Calculated properties

formula; space group; case; method; surface energy [J/m2]
(0 1 0) CaMgC2N4 surface; C2/m; film 8.6 angstroms in thickness; PET-OMAD-S (machine-learned potential); 0.65